Relaxed structures from a DFT study of interstitial F in amorphous Ga-Zn oxide (Ga:Zn = 5:1)

They can include metastable forms and reference structures, such as a clean host or a free molecule. Learned potentials proposed many of the starting structures, and made any amorphous part.

A periodic cell (FGa60O102Zn12, charge -1), relaxed in r2SCAN:
175
Lattice="12.8269 0 0 0 12.8269 0 0 0 12.8269" pbc="T T T"
O 5.408 6.043 0.114
Ga 5.135 12.75 0.175
Ga 1.532 4.099 0.311
O 8.068 5.12 0.314
O 2.428 8.768 0.274
Ga 8.453 9.196 0.519
O 10.298 8.825 0.594
O 6.642 2.747 0.668
Ga 6.263 4.557 0.815
Ga 3.858 9.83 0.814
Ga 1.286 11.752 0.845
O 0.021 10.343 0.859
O 11.306 1.041 0.972
O 12.526 4.844 1.001
O 3.786 0.757 1.127
O 12.751 7.626 1.109
Ga 5.786 7.574 1.307
Ga 10.985 10.437 1.283
Ga 3.617 2.51 1.363
O 2.207 5.564 1.365
Ga 0.264 1.777 1.456
O 6.367 12.485 1.514
Ga 1.162 9.007 1.595
O 7.449 8.265 1.829
O 9.165 10.73 1.78
O 2.477 10.812 1.862
Zn 7.178 1.361 1.963
O 1.88 2.911 1.984
Ga 8.68 4.795 2.028
Ga 0.632 6.255 2.091
O 0.857 0.138 2.235
O 4.639 3.894 2.203
O 4.949 9.55 2.292
Ga 11.381 4.37 2.399
O 10.101 5.905 2.411
Ga 10.456 1.588 2.509
Ga 3.598 5.48 2.527
O 9.713 3.349 2.553
O 6.946 4.967 2.601
O 4.74 6.866 2.648
O 12.137 2.693 2.826
Zn 5.644 11.312 2.865
O 8.848 0.729 2.983
O 1.567 7.795 3.032
O 11.619 10.634 3.103
Ga 8.758 11.73 3.253
O 12.436 5.578 3.547
O 6.998 2.397 3.596
Ga 7.719 8.915 3.561
Ga 12.576 12.126 3.552
Zn 2.649 12.553 3.579
Ga 5.912 3.852 3.78
Zn 4.656 8.45 3.828
O 7.284 10.733 3.809
O 11.353 0.586 3.9
Ga 10.623 6.852 3.908
Zn 1.9 3.291 3.989
O 9.433 8.38 4.008
O 2.944 5.066 4.228
O 4.314 11.783 4.17
O 11.89 8.159 4.286
O 2.403 1.47 4.523
Ga 10.748 9.685 4.519
Ga 8.365 1.912 4.746
Ga 0.816 7.751 4.713
O 6.466 8.206 4.679
F 4.589 2.825 4.766
O 9.63 11.185 4.802
O 1.047 11.83 4.789
Ga 11.953 2.028 4.941
O 0.33 3.404 5.152
O 5.69 5.062 5.24
O 10.146 2.529 5.337
O 3.658 7.731 5.266
O 10.553 5.666 5.385
Ga 4.012 5.913 5.51
Ga 12.386 5.028 5.613
O 8.019 0.358 5.67
O 1.397 9.135 5.829
Ga 4.879 11.799 5.889
Ga 3.505 1.736 5.983
O 0.715 6.427 6.015
Ga 8.235 11.312 6.083
O 7.569 2.995 6.156
O 12.212 0.845 6.431
Ga 7.062 8.03 6.393
O 11.257 9.822 6.365
Ga 0.968 12.721 6.397
O 4.959 0.714 6.454
Ga 3.145 8.984 6.533
Ga 6.927 4.63 6.639
O 7.776 6.314 6.638
O 8.436 9.255 6.616
O 6.471 11.151 6.648
Zn 6.748 1.295 6.874
O 4.003 10.516 6.899
Ga 9.603 5.965 6.99
Ga 0.141 9.793 6.983
Zn 10.61 0.089 7.081
Ga 10.126 3.091 7.102
O 2.361 0.703 7.174
O 3.194 3.034 7.344
O 11.766 4.077 7.262
O 4.05 5.947 7.367
Ga 10.023 8.905 7.469
O 5.716 8.433 7.596
O 9.318 11.664 7.602
O 0.766 11.359 7.669
Zn 1.129 7.141 7.833
O 10.49 7.225 7.837
O 9.118 4.407 7.867
O 2.843 8.137 8.138
O 9.979 1.61 8.173
Ga 4.147 4.315 8.16
Ga 5.751 10.298 8.162
O 6.039 4.266 8.259
O 0.063 8.705 8.441
O 7.01 0.943 8.72
Ga 2.376 1.761 8.706
Ga 4.504 7.492 8.67
Ga 12.662 4.135 8.875
O 1.003 5.563 8.865
Ga 8.85 10.92 9.218
O 10.107 9.535 9.257
O 7.26 10.082 9.295
O 4.838 11.51 9.308
Ga 8.68 1.114 9.378
O 0.96 2.787 9.513
Ga 1.191 11.487 9.489
Zn 5.417 0.482 9.67
O 1.499 0.412 9.8
O 3.918 1.755 9.797
Zn 9.495 4.12 9.847
Ga 11.84 9.283 9.824
O 3.483 4.45 9.893
Ga 6.511 4.966 9.935
O 5.412 6.455 9.983
O 11.368 4.247 10.149
O 12.298 11.074 10.105
O 4.868 8.895 10.189
O 8.206 5.495 10.298
O 9.037 12.354 10.348
Ga 2.032 5.514 10.369
O 2.221 10.271 10.385
O 8.631 2.488 10.626
Ga 4.028 10.514 10.594
O 2.854 7.052 10.924
O 11.502 1.051 10.989
Ga 0.526 1.552 10.956
Ga 4.195 3.112 10.986
Zn 6.807 9.198 10.968
O 5.991 3.604 11.088
O 12.527 8.365 11.222
Zn 1.663 8.59 11.321
Ga 4.614 7.204 11.536
O 5.969 0.767 11.578
O 0.835 5.001 11.636
Ga 11.873 12.124 11.553
Ga 7.209 2.162 11.834
Ga 8.72 6.286 11.884
Ga 11.725 4.704 11.959
O 10.603 6.28 11.994
O 7.984 7.948 11.954
Ga 8.757 12.015 12.223
O 0.721 12.596 12.193
Ga 10.358 1.819 12.309
O 7.712 10.532 12.26
O 4.292 11.179 12.348
O 10.537 11.434 12.524
O 0.655 2.465 12.574
O 3.33 3.42 12.565
Ga 11.51 7.731 12.623
O 8.683 0.966 12.736
O 10.482 3.557 12.654
O 5.134 8.561 12.709

A periodic cell (FGa60O102Zn12, charge -1), relaxed in HSE06:
175
Lattice="12.8269 0 0 0 12.8269 0 0 0 12.8269" pbc="T T T"
O 5.423 6.036 0.106
Ga 5.133 12.747 0.17
Ga 1.521 4.094 0.317
O 8.081 5.143 0.328
O 2.427 8.763 0.261
Ga 8.458 9.201 0.516
O 10.302 8.832 0.577
O 6.664 2.756 0.66
Ga 6.285 4.561 0.809
Ga 3.856 9.818 0.807
O 0.011 10.34 0.873
Ga 1.275 11.744 0.863
O 11.313 1.048 0.994
O 12.516 4.841 0.997
O 3.792 0.772 1.1
O 12.76 7.627 1.095
Ga 5.792 7.563 1.294
Ga 10.982 10.433 1.288
Ga 3.61 2.516 1.356
O 2.196 5.55 1.381
Ga 0.269 1.778 1.472
O 6.35 12.499 1.52
Ga 1.173 9.011 1.587
O 7.442 8.274 1.821
O 9.17 10.706 1.794
O 2.456 10.775 1.85
Zn 7.175 1.366 1.968
O 1.88 2.906 1.988
Ga 8.686 4.799 2.035
Ga 0.627 6.263 2.086
O 0.858 0.134 2.246
O 4.637 3.884 2.209
O 4.938 9.554 2.286
Ga 11.39 4.377 2.409
O 10.099 5.901 2.436
Ga 10.458 1.597 2.524
O 9.728 3.356 2.536
Ga 3.601 5.471 2.523
O 6.949 4.956 2.595
O 4.74 6.859 2.627
O 12.14 2.699 2.831
Zn 5.634 11.31 2.864
O 8.854 0.725 2.976
O 1.55 7.799 3.029
O 11.611 10.653 3.11
Ga 8.755 11.73 3.245
O 12.438 5.587 3.542
Ga 7.724 8.921 3.55
O 7.014 2.409 3.599
Ga 12.571 12.135 3.561
Zn 2.639 12.573 3.634
Ga 5.912 3.85 3.776
Zn 4.677 8.432 3.816
O 7.283 10.733 3.794
O 11.36 0.602 3.908
Ga 10.62 6.858 3.917
Zn 1.896 3.301 3.994
O 9.433 8.383 4.006
O 2.961 5.065 4.227
O 4.309 11.792 4.175
O 11.883 8.165 4.28
O 2.411 1.493 4.547
Ga 10.742 9.69 4.513
Ga 0.804 7.758 4.708
O 6.482 8.206 4.673
Ga 8.357 1.918 4.763
F 4.614 2.822 4.796
O 9.617 11.181 4.794
O 1.036 11.855 4.806
Ga 11.945 2.038 4.955
O 0.313 3.417 5.146
O 5.697 5.064 5.23
O 10.137 2.534 5.345
O 3.673 7.73 5.263
O 10.56 5.679 5.395
Ga 4.022 5.914 5.504
Ga 12.382 5.036 5.62
O 8.013 0.359 5.664
O 1.398 9.131 5.83
Ga 4.874 11.791 5.89
Ga 3.506 1.74 6.006
O 0.706 6.435 6.008
Ga 8.232 11.314 6.075
O 7.557 2.996 6.165
O 12.206 0.853 6.436
Ga 7.069 8.029 6.387
O 11.263 9.818 6.354
Ga 0.954 12.73 6.421
O 4.943 0.699 6.461
Ga 3.147 8.973 6.527
Ga 6.918 4.631 6.636
O 7.773 6.309 6.631
O 8.437 9.254 6.611
O 6.47 11.146 6.636
Zn 6.734 1.287 6.87
O 4.011 10.499 6.89
Ga 9.595 5.97 6.992
Ga 0.143 9.795 6.978
Zn 10.597 0.108 7.088
Ga 10.131 3.099 7.11
O 2.344 0.716 7.189
O 11.775 4.069 7.264
O 3.205 3.027 7.368
O 4.059 5.94 7.357
Ga 10.025 8.915 7.459
O 5.73 8.431 7.598
O 9.32 11.657 7.586
O 0.756 11.358 7.677
Zn 1.13 7.134 7.832
O 10.466 7.235 7.836
O 9.128 4.414 7.865
O 2.856 8.121 8.127
O 9.962 1.619 8.173
Ga 4.147 4.322 8.167
Ga 5.762 10.296 8.154
O 6.036 4.276 8.26
O 0.059 8.703 8.429
O 7.001 0.911 8.709
Ga 2.373 1.762 8.724
Ga 4.516 7.491 8.664
Ga 12.663 4.134 8.88
O 1.004 5.559 8.872
O 10.119 9.55 9.24
Ga 8.854 10.923 9.2
O 7.27 10.082 9.284
O 4.849 11.492 9.309
Ga 8.66 1.117 9.371
O 0.948 2.777 9.518
Ga 1.193 11.487 9.496
Zn 5.409 0.475 9.677
O 1.494 0.409 9.812
O 3.905 1.749 9.821
Ga 11.843 9.28 9.813
Zn 9.49 4.119 9.857
O 3.473 4.446 9.892
Ga 6.506 4.963 9.94
O 5.402 6.446 9.979
O 11.367 4.271 10.139
O 12.31 11.062 10.118
O 4.877 8.884 10.194
O 8.196 5.493 10.311
O 9.04 12.354 10.325
Ga 2.027 5.509 10.376
O 2.233 10.269 10.37
O 8.579 2.499 10.589
Ga 4.037 10.502 10.593
O 2.851 7.041 10.928
O 11.513 1.036 11.005
Ga 0.526 1.547 10.967
Ga 4.186 3.118 10.991
Zn 6.829 9.198 10.956
O 5.975 3.607 11.089
O 12.522 8.363 11.21
Zn 1.663 8.589 11.313
Ga 4.61 7.202 11.529
O 5.977 0.762 11.581
O 0.832 4.987 11.637
Ga 11.889 12.111 11.563
Ga 7.206 2.161 11.827
Ga 8.725 6.293 11.884
Ga 11.72 4.707 11.953
O 10.606 6.284 11.999
O 7.993 7.952 11.953
Ga 8.772 12.018 12.193
O 0.728 12.582 12.205
Ga 10.383 1.801 12.33
O 7.733 10.538 12.254
O 4.3 11.168 12.346
O 10.542 11.451 12.538
O 0.659 2.452 12.587
O 3.318 3.426 12.566
O 10.476 3.546 12.608
Ga 11.516 7.735 12.618
O 8.7 0.965 12.701
O 5.123 8.545 12.71
